Calculated properties

According to PBEsol, W substituting for Mo (site 1 of 4) in tetragonal NbMo7 intermetallic (P4/mmm) (substituted fraction x = 1/28) has a substitutional energy of -0.03 eV.
According to r2SCAN, Cd substituting for Mg in orthorhombic MgPt3 intermetallic (Cmmm) (substituted fraction x = 1/8) has a substitutional energy of 1.25 eV.